First-principles data

crystal & symmetry & functional & remark & highest-frequency Γ mode without LO–TO splitting [cm-1] \\
\hline
trigonal PbRaTeO$_6$ & P312 & PET-MAD-S 1.6 (machine-learned potential) & without LO-TO splitting & 637 \\